## Sr2FeO3 (Immm), (010) surface, 7.6 Å film
HISS results
electron affinity (EA): 1.18 eV

## indium telluride In2Te3 (R-3c), (10-11) surface, 6.1 Å thick film
r2SCAN results
mean nearest-neighbour (NN) spacing: 2.802 Å
vertical distance between the film's topmost and bottommost nuclei: 5.457 Å
separation of the closest pair of atoms: 2.727 Å

## hafnium zirconium carbide Hf3ZrC4 (P4/mmm), neutral point defect V(C) (next to 5 Hf and 1 Zr), 32-atom cell, μi = μi(pure element)
r2SCAN results
E_form: 1.74 eV

## rubidium copper hydride RbCuH2 (Fd-3m)
HSE06 results
enthalpy of formation: -0.12 eV per atom

## antifluorite Mg2Ge (Fm-3m)
HSE06 results
calculated largest eigenvalue gap in the neighborhood of the Fermi level: 0.528 eV
calculated gap between the highest occupied and lowest unoccupied levels: 0.528 eV
experimental value: band gap = 0.57 eV (CaF2 type, indirect, optical)

## TiPdZnAl (F-43m), neutral Al vacancy, 32-atom cell, from the pure elements
SCAN+rVV10 results
remark: doubtful: it includes the strain energy of another functional's geometry
E_form: 1.72 eV

## gold silver sulfide AuAg2S2 (I4/mmm), point defect Se(S), site fraction 1/10
LDA results
remark: doubtful: it includes the strain energy of another functional's geometry
substitution energy: 0.48 eV

## MgSb2F8 (C2/m), nanosheet, 1-layer slab
SCAN results
IP: 7.20 eV